Calculated properties

Q: What does DLPNO-CCSD(T)/CBS//B3LYP-D4 plus ωB97M-V/SMD solvation give for Si-C bond cleavage of the SiF$_3$-CH$_2$F cluster by F⁻ in aqueous solution (pristine or plasma-exposed low-k film model) (3 added explicit waters, c(etchant) = 1 mol/L, along the associative path) (remark: this method missed its lab check)?
A: The Gibbs energy of the first intermediate relative to the separated reactants (adduct, 25 °C) is -34.4 kJ/mol, the Gibbs energy of the second transition state relative to the separated reactants (Si-O forms, 25 °C) is -13.5 kJ/mol, the Gibbs energy of the second intermediate relative to the separated reactants (adduct, 25 °C) is -18.0 kJ/mol, the Gibbs energy of the third transition state relative to the separated reactants (Si-C breaks and H transfer, 25 °C) is 94.8 kJ/mol and the Gibbs energy of the product complex relative to the separated reactants (25 °C) is -142.7 kJ/mol.

Task: estimate the LC-ωPBE-D3(BJ)/SMD//B3LYP-D4 result for the aqueous oxidation of the Si-H bond of SiF3-H by H2O2 with NH3 (3 further explicit waters, etchant at 1 mol/L, its parts already together, multistep oxidation) (remark: this method missed its lab check).
Answer: Gibbs energy of the first intermediate relative to the separated reactants (adduct, 25 °C) -20.5 kJ/mol, Gibbs energy of the second transition state relative to the separated reactants (Si-O forms, 25 °C) -7.7 kJ/mol, Gibbs energy of the second intermediate relative to the separated reactants (adduct, 25 °C) -8.6 kJ/mol, Gibbs energy of the third transition state relative to the separated reactants (H-O forms, Si-H breaks, O-O breaks and H transfer, 25 °C) 72.6 kJ/mol and Gibbs energy of the product complex relative to the separated reactants (25 °C) -487.7 kJ/mol

Q: What does ωB97M-V/C-PCM//B3LYP-D4 give for aqueous H$_3$PO$_4$ cleavage of the Si-O bond of Si(OH)$_2$-O in a Si(OH)$_2$O(SiH$_2$O)$_4$ ring cluster for SiO$_2$ (3 added explicit waters, c(etchant) = 1 mol/L, along the associative path) (remark: this method missed its lab check)?
A: The Gibbs energy of the first intermediate relative to the separated reactants (adduct, 25 °C) is 37.1 kJ/mol.

Q: What does PBE0-D3(BJ)/SMD//B3LYP-D4 give for the aqueous cleavage of the Ge-O bond of GeF3-OSi(OH)3 (a cluster model of a silicate of Ge) by HF2⁻ (3 further explicit waters, etchant at 1 mol/L, associative path) (remark: this method missed its lab check)?
A: The Gibbs energy of the first intermediate relative to the separated reactants (adduct, 25 °C) is -60.7 kJ/mol, the Gibbs energy of the second transition state relative to the separated reactants (Ge-O forms, 25 °C) is -43.1 kJ/mol, the Gibbs energy of the second intermediate relative to the separated reactants (adduct, 25 °C) is -72.0 kJ/mol, the Gibbs energy of the third transition state relative to the separated reactants (3 H transfers, 25 °C) is -59.5 kJ/mol, the Gibbs energy of the third intermediate relative to the separated reactants (adduct, 25 °C) is -61.4 kJ/mol and the Gibbs energy of the fourth transition state relative to the separated reactants (Ge-O breaks, 25 °C) is -38.6 kJ/mol.

Q: What does PBE0-D3(BJ)/SMD//B3LYP-D4 give for the aqueous cleavage of the Si-O bond of SiF3-OPO(OH)2 (a cluster model of phosphosilicate glass) by HF with H3O⁺ (3 further explicit waters, etchant at 1 mol/L, its parts already together, associative path) (remark: this method missed its lab check)?
A: The Gibbs energy of the first intermediate relative to the separated reactants (adduct, 25 °C) is -29.9 kJ/mol.

Task: estimate the LC-ωPBE-D3(BJ)/SMD//B3LYP-D4 result for the SiH$_2$(OH)-SnH$_3$ + H$_2$O$_2$ reaction in water (Si–Sn bond oxidation, cluster model of SiGeSn) (with 3 extra water molecules treated explicitly, 1 mol L⁻¹ etchant, oxidation via a multistep mechanism) (remark: this method missed its lab check).
Answer: Gibbs energy of the first intermediate relative to the separated reactants (adduct, 25 °C) 78.4 kJ/mol, Gibbs energy of the second intermediate relative to the separated reactants (adduct, 25 °C) 39.3 kJ/mol and Gibbs energy of the third transition state relative to the separated reactants (Sn-O forms, Si-Sn breaks, O-O breaks and H transfer, 25 °C) 91.0 kJ/mol

Q: What does r²SCAN-D4/SMD//B3LYP-D4 give for Si–Si scission by NH$_3$(aq) in SiH$_3$-SiH$_3$ (Si cluster model) (microsolvated by 3 additional H2O, c(etchant) = 1 mol/L, direct path without an adduct) (remark: this method missed its lab check)?
A: The Gibbs energy of the first intermediate relative to the separated reactants (with the bond broken and a new group on the center, 25 °C) is 132.9 kJ/mol, the Gibbs energy of the second intermediate relative to the separated reactants (with the bond broken and a new group on the center, 25 °C) is 111.9 kJ/mol and the Gibbs energy of the third transition state relative to the separated reactants (2 H transfers, 25 °C) is 100.5 kJ/mol.